DFT results

- palladium silicide (space group P$\bar{6}$2m), one F atom captured by the Pd monovacancy, lowest-energy Pd site: PBEsol on rescaled r2SCAN geometries (remark: not checked against measurements) log₁₀ c$_{v}$ for 50% F trapping at 100 °C (c$_{v}$ in vacancies per host atom) -14.8, log₁₀ c$_{v}$ for 50% F trapping at 400 °C (c$_{v}$ in vacancies per host atom) -8.6, log₁₀ c$_{v}$ for 50% F trapping at 800 °C (c$_{v}$ in vacancies per host atom) -5.8
- OsAl (space group Pm$\bar{3}$m), one F atom captured by the Os monovacancy: RPBE on rescaled r2SCAN geometries (remark: not checked against measurements) log₁₀ c$_{v}$ for 50% F trapping at 100 °C (c$_{v}$ in vacancies per host atom) -43.8, log₁₀ c$_{v}$ for 50% F trapping at 400 °C (c$_{v}$ in vacancies per host atom) -24.8, log₁₀ c$_{v}$ for 50% F trapping at 800 °C (c$_{v}$ in vacancies per host atom) -15.9
- platinum (space group Fm$\bar{3}$m), F bound to a monovacancy: RPBE on rescaled r2SCAN geometries (remark: not checked against measurements; run without spin, though r2SCAN would give the crystal moments) log₁₀ c$_{v}$ for 50% F trapping at 100 °C (c$_{v}$ in vacancies per host atom) -34.6, log₁₀ c$_{v}$ for 50% F trapping at 400 °C (c$_{v}$ in vacancies per host atom) -19.5, log₁₀ c$_{v}$ for 50% F trapping at 800 °C (c$_{v}$ in vacancies per host atom) -12.6
- trimolybdenum silicide (space group Pm$\bar{3}$n), one F atom captured by the Mo monovacancy: RPBE on rescaled r2SCAN geometries (remark: not checked against measurements) log₁₀ c$_{v}$ for 50% F trapping at 100 °C (c$_{v}$ in vacancies per host atom) -44.3, log₁₀ c$_{v}$ for 50% F trapping at 400 °C (c$_{v}$ in vacancies per host atom) -24.7, log₁₀ c$_{v}$ for 50% F trapping at 800 °C (c$_{v}$ in vacancies per host atom) -15.6
- titanium trialuminide (space group I4/mmm), one F atom captured by the Al monovacancy, lowest-energy Al site: r2SCAN (remark: not checked against measurements) log₁₀ c$_{v}$ for 50% F trapping at 100 °C (c$_{v}$ in vacancies per host atom) -25.0, log₁₀ c$_{v}$ for 50% F trapping at 400 °C (c$_{v}$ in vacancies per host atom) -14.2, log₁₀ c$_{v}$ for 50% F trapping at 800 °C (c$_{v}$ in vacancies per host atom) -9.2
- titanium disilicide (space group Fddd), one F atom captured by the Ti monovacancy: r2SCAN (remark: not checked against measurements) log₁₀ c$_{v}$ for 50% F trapping at 100 °C (c$_{v}$ in vacancies per host atom) -24.9, log₁₀ c$_{v}$ for 50% F trapping at 400 °C (c$_{v}$ in vacancies per host atom) -14.0, log₁₀ c$_{v}$ for 50% F trapping at 800 °C (c$_{v}$ in vacancies per host atom) -9.0
- ditantalum nitride (space group P$\bar{3}$1m), one F atom captured by the N monovacancy, lowest-energy N site: PBEsol on rescaled r2SCAN geometries (remark: not checked against measurements; includes the vacancy's move to another kind of site) log₁₀ c$_{v}$ for 50% F trapping at 100 °C (c$_{v}$ in vacancies per host atom) -11.3, log₁₀ c$_{v}$ for 50% F trapping at 400 °C (c$_{v}$ in vacancies per host atom) -6.5, log₁₀ c$_{v}$ for 50% F trapping at 800 °C (c$_{v}$ in vacancies per host atom) -4.3
- Mo3Al (space group Pm-3n), F trapped at a vacancy of Mo: PBEsol on rescaled r2SCAN geometries (remark: not checked against measurements) log₁₀ c$_{v}$ for 50% F trapping at 100 °C (c$_{v}$ in vacancies per host atom) -44.3, log₁₀ c$_{v}$ for 50% F trapping at 400 °C (c$_{v}$ in vacancies per host atom) -24.9, log₁₀ c$_{v}$ for 50% F trapping at 800 °C (c$_{v}$ in vacancies per host atom) -15.9
- tantalum nitride (space group P$\bar{6}$m2), one F atom captured by the Ta monovacancy: r2SCAN (remark: not checked against measurements) log₁₀ c$_{v}$ for 50% F trapping at 100 °C (c$_{v}$ in vacancies per host atom) -47.6, log₁₀ c$_{v}$ for 50% F trapping at 400 °C (c$_{v}$ in vacancies per host atom) -26.8, log₁₀ c$_{v}$ for 50% F trapping at 800 °C (c$_{v}$ in vacancies per host atom) -17.2
- IrAl (space group Pm$\bar{3}$m), one F atom captured by the Al monovacancy: RPBE on rescaled r2SCAN geometries (remark: not checked against measurements; the real crystal is probably full of vacancies, unlike this ideal one) log₁₀ c$_{v}$ for 50% F trapping at 100 °C (c$_{v}$ in vacancies per host atom) -24.8, log₁₀ c$_{v}$ for 50% F trapping at 400 °C (c$_{v}$ in vacancies per host atom) -13.7, log₁₀ c$_{v}$ for 50% F trapping at 800 °C (c$_{v}$ in vacancies per host atom) -8.6
- TiAlN$_{2}$ (space group I4$_{1}$/amd), one F atom captured by the N monovacancy: r2SCAN+rVV10 on rescaled r2SCAN geometries (remark: not checked against measurements) log₁₀ c$_{v}$ for 50% F trapping at 100 °C (c$_{v}$ in vacancies per host atom) -80.1, log₁₀ c$_{v}$ for 50% F trapping at 400 °C (c$_{v}$ in vacancies per host atom) -44.5, log₁₀ c$_{v}$ for 50% F trapping at 800 °C (c$_{v}$ in vacancies per host atom) -28.0
- titanium monosilicide (space group Pnma), one F atom captured by the Si monovacancy: RPBE on rescaled r2SCAN geometries (remark: not checked against measurements) log₁₀ c$_{v}$ for 50% F trapping at 100 °C (c$_{v}$ in vacancies per host atom) -45.8, log₁₀ c$_{v}$ for 50% F trapping at 400 °C (c$_{v}$ in vacancies per host atom) -25.7, log₁₀ c$_{v}$ for 50% F trapping at 800 °C (c$_{v}$ in vacancies per host atom) -16.4